When Pt₂NiPdGe₂ (P4̄m2, no. 115) is calculated with HSEsol, the calculated energy band gap is 0.0 eV.
When TeSe₃O (P1, no. 1) ((001) biaxial strain, ε∥ = +3%, ε⊥ = 0) is calculated with TASK, the harmonic mean of the directional hole effective masses is 0.859 m₀.
We ran revTPSS on BaGaBO₄ (Pnma, no. 62) (using the PbGaBO₄ cell parameters) and found that its CBM effective mass is 0.52 m₀.
When CaMg2Ir (Cmcm) (+1% biaxial strain in the (001) plane, other dimensions held) is calculated with PET-OMAD-S (machine-learned potential), the elastic strain energy is 1.284 meV atom⁻¹ and the ⟨σ∥⟩ (tension positive) is 1.004 GPa.